Simulation summary

## Hg4Zn3BeSe8 [P1]
r²SCAN+rVV10 results
density ρ: 6.93 g cm⁻³
formation energy with respect to competing phases: 26 meV/atom
atomisation energy per atom: 2.62 eV per atom

## FeOsO4 [C2/m]
r²SCAN results
ΔEf: -1.35 eV per atom

## Ca₃Cd₂O₅ [R3̄m]
r²SCAN+rVV10 results
total magnetic moment per atom: 0.00 μ_B/atom

## Ga₂CrTe₄ [P3̄m1]
r²SCAN+rVV10 results
remark: the magnetic order is undecided
maximum local moment m_max: 3.59 μB
net magnetization: 0.21 T
magnitude of the spin polarization at the Fermi level: 61 %
lowest energy among non-FM spin configurations, referenced to FM: 2 meV per magnetic atom

## Ti₃Al₅ [C2/m], (111̄)-oriented surface
r²SCAN results
work function: 4.43 eV

## Ca₂BCN [Cmcm], (010)-oriented surface
r²SCAN results
specific surface energy: 0.93 J/m2

## Ca₂Co₃O₈ [P1̄]
r²SCAN+U results
remark: the magnetic order is undecided
total magnetic moment per atom: 0.08 μ_B/atom

## TiSn₂O₆ [P4̄2₁m], oxygen vacancy
the study of a defect (r²SCAN, against HSE06's band edges, with one trapped carrier's self-interaction removed) results
O vacancy formation energy under O-poor conditions with the Fermi level at mid-gap: -0.73 eV